First-principles data

monoclinic Zr₃Pd₂Pt (P2₁/m) | DFT-r2SCAN | formation energy -0.85 eV/atom
Tl2Sn3Cl8 (C2/m) | r2SCAN+rVV10 | formation energy -1.15 eV/atom